Formula, Symmetry, Case, Method, Calculated smallest valence-to-conduction band gap at the same k-point [eV], measured
rutile SnO2, P42/mnm, +3.6% uniaxial strain along [001], HSE06 hybrid DFT, 2.529, SnO2 (P42/mnm): band gap = 3.5 eV (n-type electrode)
Sc₃AlN₄, Cmmm, -, SCAN0, 2.287, -
MgZn2S3, P3m1, -, M06-HF, 8.494, -
BaCdPH, P6₃mc, -, HSE06 hybrid DFT, 1.990, -